DFT results

When sarcopside-type Ni3(PO4)2 (P21/c) is calculated with r2SCAN+U+rVV10, the shear modulus is 65 GPa and the Young's modulus is 164 GPa.